{"formula": "W2Mo2S5Se3", "sg": "Cm", "case": "+6.75% shear strain between [001] and [010]", "xc": "GW (G0W0 from PBE)", "computed bandgap energy [eV]": 1.22}
{"formula": "FeNbO3F2", "sg": "Cmcm", "xc": "PBE+U", "maximum spin magnetic moment on a single atom [μ_B]": 4.360}
{"formula": "rhombohedral ordered Sc0.5Ga0.5N", "sg": "R-3m, No. 166", "xc": "PW91", "remark": "doubtful: it includes the strain energy of another functional's geometry", "total energy with respect to the P-3m1-ordered phase [meV per atom]": 8.738}
{"formula": "HfTi2V2N5", "sg": "R-3m", "xc": "LDA", "remark": "doubtful: it includes the strain energy of another functional's geometry", "heat of formation [eV per atom]": -2.05}